Simulation summary

RbTi5Se8 in C2/m
functional: r2SCAN
average Rb Bader charge: 0.83 e
average Ti Bader charge: 1.59 e
average Se Bader charge: -1.10 e

BaC8 in Fddd
functional: r2SCAN
average Ba Bader charge: 1.28 e
average C Bader charge: -0.16 e

Na4Ga3Si3O12Cl in P-43n
functional: r2SCAN
average Na Bader charge: 0.89 e
average Ga Bader charge: 2.00 e
average Si Bader charge: 3.32 e
average O Bader charge: -1.56 e
average Cl Bader charge: -0.87 e

ThH2Br2 in R-3m
functional: r²SCAN+rVV10
average Th Bader charge: 2.34 e
average H Bader charge: -0.57 e
average Br Bader charge: -0.60 e

C6H6ClN in P2_1/c
functional: r²SCAN+rVV10
average C Bader charge: 0.18 e
average H Bader charge: 0.09 e
average N Bader charge: -1.29 e
average Cl Bader charge: -0.31 e

MgIrCuIn in F-43m
functional: r2SCAN
average Mg Bader charge: 1.61 e
average Ir Bader charge: -1.83 e
average Cu Bader charge: -0.25 e
average In Bader charge: 0.47 e

Zn4Na3F12 in Im-3
functional: r2SCAN
average Na Bader charge: 0.91 e
average Zn Bader charge: 1.60 e
average F Bader charge: -0.76 e

Ni21Mg2B6 in Fm-3m
functional: r2SCAN
average Mg Bader charge: 1.61 e
average Ni Bader charge: -0.07 e
average B Bader charge: -0.29 e

SnIn2Au3 in Immm
functional: r2SCAN
average Au Bader charge: -0.78 e
average In Bader charge: 0.77 e
average Sn Bader charge: 0.79 e

LaCN2Br in P2_1/m
functional: r2SCAN
average La Bader charge: 2.14 e
average C Bader charge: 1.76 e
average N Bader charge: -1.60 e
average Br Bader charge: -0.70 e

Ga4Yb in I4/mmm
functional: r2SCAN
average Yb Bader charge: 1.40 e
average Ga Bader charge: -0.35 e

TbAgPb in P63mc
functional: r2SCAN
average Tb Bader charge: 1.53 e
average Ag Bader charge: -0.67 e
average Pb Bader charge: -0.86 e